DFT results

| crystal | space group | theory | remark | formation energy [eV per atom] |
|---|---|---|---|---|
| CrAg5P | P4/mmm | r²SCAN | not the ground state; doubtful: it includes the strain energy of another functional's geometry | 0.22 |
| S₉Sb₈ | R3̄m | optPBE-vdW | - | -0.31 |
| Fe₃Ni | R3̄m | MACE-MPA-0 (machine-learned potential) | - | 0.02 |
| Ni3Cu2Ga | Cmmm | r²SCAN | - | -0.15 |
| HfNTa₂ | P4/nmm | PET-OMAD-S (machine-learned potential) | - | -0.93 |
| AgHfZr₂ | P4/mmm | OFR2 | - | -0.08 |
| Mo₂TaTe₈Ti | P6̄m2 | LDA | doubtful: it includes the strain energy of another functional's geometry | -0.32 |
| Zr2AuAl | I4/mmm | LDA | - | -0.56 |
| Sr4Co6WO16 | Fmm2 | PBE+U | - | -2.05 |
| Cd₄S₅Zn | R3m | r²SCAN | - | -0.81 |
| Mo₂N₂NbSi | P4mm | r²SCAN | - | -0.24 |
| MgAl2SiO6 | R-3 | r2SCAN+rVV10 | - | -3.14 |
| CuInPtSc | F4̄3m | PET-OMat-S (machine-learned potential) | - | -0.64 |
| Al₄As₅Ga₂P | P3m1 | r²SCAN | - | -0.58 |
| Ru2AgNiAl4 | P4mm | TM | - | -0.52 |
| GeMg₄O₅ | I4/mmm | RPA@r2SCAN | - | -2.45 |
| Ag₄Au₄Cd | I4/mmm | GGA-PBEsol | - | -0.09 |
| HfTe₅ | Cmcm | BEEF-vdW | - | -0.41 |
| GaIn₃P₃Sb | Amm2 | r2SCAN+SOC | - | -0.33 |
| CrN₂ | P6̄m2 | RPA@r2SCAN | - | -0.20 |
| In7PAs2Sb4 | R3m | GGA-PBEsol | - | -0.09 |
| CsGeO | I4/mmm | LDA | doubtful: it includes the strain energy of another functional's geometry | -1.02 |
| FePt2Ni6 | C2/m | HSE | doubtful: it includes the strain energy of another functional's geometry | -0.20 |
| GePt₂Si | P4/nmm | rSCAN | doubtful: it includes the strain energy of another functional's geometry | -0.49 |
| Cd₂Mg₂Te₅Zn | Imm2 | PET-OMat-S (machine-learned potential) | - | -0.63 |
| BaAu2SnSeS3 | P1 | r²SCAN | doubtful: it includes the strain energy of another functional's geometry | -0.87 |
| BiKMg₂RbSb | Amm2 | GGA-PBEsol | - | -0.54 |
| AsHgP | R3m | PET-OMAD-S (machine-learned potential) | - | 0.07 |
| AgF₆Rb | R3̄ | PBEsol+D3(BJ) | - | -1.38 |
| Y2Ni3TlGe4 | P-4m2 | AM05 | doubtful: it includes the strain energy of another functional's geometry | -0.55 |
| IrCo2 | Fd-3m | LDA | - | 0.17 |
| LiLuNiSn | F4̄3m | WC | - | -0.61 |